First-principles data

When the reaction O-H* + Ru(EtCp)2 → O-Ru(EtCp)* + EtCpH (Ru(EtCp)2 = bis(ethylcyclopentadienyl)ruthenium) at a full inhibitor layer of (dimethylamino)dimethyl(3,3,3-trifluoropropyl)silane (bound by SiMe2(C2H4CF3)(NMe2) + H* → SiC5H10F3* + C2H7N; 2.1 per nm²), less one molecule per cell, on a-SiO2 with a surface OH coverage of 4.1 per nm² (cell footprint 1.45 nm², gas pressure set to 10 Pa) is calculated with transition-state theory on r2SCAN+rVV10 (remark: not checked against measurements; from a constrained structure, not a true saddle; one patch of a glass that a learned potential made; the slab has a lower form; with estimated vibrations), the Arrhenius activation energy at 250 °C, relative to the adsorbed state is 2.55 eV, the log10 of the prefactor of the reaction from the adsorbed state in s⁻¹ at 250 °C is 11.1, the common logarithm of the forward reaction rate coefficient (per second, from the adsorbed state) at 250 °C is -13.5, the log10 of the backward rate constant (s⁻¹) at 250 °C is 2.3 and the lg of the reactive collision probability at the surface at 250 °C is -21.7.
We ran transition-state theory on rev-vdW-DF2//r2SCAN+rVV10 on the reaction O-H* + HfCl4 → O-HfCl3* + HCl on aminated m-HfO2(001) with 3.8 bridging NH2/nm² and 3.8 bridging OH/nm² (cell footprint 1.06 nm², gas pressure set to 10 Pa) (remark: this method missed its lab check on sticking probabilities; the slab has a lower form) and found that its Arrhenius activation energy at 250 °C, relative to the adsorbed state is 0.99 eV, its common logarithm of the forward reaction rate coefficient (per second, from the adsorbed state) at 250 °C is 3.1, its log10 of the backward rate constant (s⁻¹) at 250 °C is 2.6 and its lg of the reactive collision probability at the surface at 250 °C is 0.0.